Calculated properties

HfSSe (P21/m); r2SCAN+D3(BJ); computed band gap E_g 1.04 eV
ZnSn4SeTe4 (I4mm); DFT-PBE (remark: doubtful); electronic density of states near the Fermi level (within about 0.2 eV) 0.122 states/eV per atom
CoCu2Sn (P4mm); PET-OMat-S (machine-learned potential); volume 14.0 Å^3/atom
TlCuO (Cmcm); SevenNet-0 (machine-learned potential) (remark: doubtful: it relaxed to a cell whose proportions differ from the given one's by over 8%); minimum optical phonon frequency ω_min at the Γ point (imaginary modes negative) -89.77 cm-1
CuGaBr4 (C2/m); DFT-PBE; computed E_g (direct) 0.472 eV
Ti4PdPt3Sn4 (P-43m), +2.25% shear, axes [110] and [001]; DFT-PBEsol; electron effective mass 1.35 mₑ
GeSi3 (P3m1), +1.2% biaxial strain parallel to (0001); RPBE; volume 22.1 Å^3/atom
CZTS (I-4), (001)-plane biaxial strain: +1.6%, cell clamped out of plane; DFT-PBEsol; strain energy per atom 4.716 meV atom⁻¹; average of the two in-plane principal stresses (tension taken as positive) 2.542 GPa
SrAl2SnO6 (P4/mmm); MACE-MPA-0 (machine-learned potential) (remark: without LO-TO splitting); ω_max(Γ) 709 cm-1
Zr3NbN4 (Cmmm), +2.25% shear strain between [001] and [010]; PET-MAD-S 1.6 (machine-learned potential) (remark: without LO-TO splitting); ω_max(Γ) 505 cm-1
InGaAsSb (Pmm2), +3% biaxial strain in the (001) plane, other dimensions held; LAK; strain energy per atom 16.80 meV atom⁻¹; average of the two in-plane principal stresses (tension taken as positive) 2.753 GPa
GaSc3N4 (P-43m), on the lattice of GaY3N4; DFT-PBE; B_0 60 GPa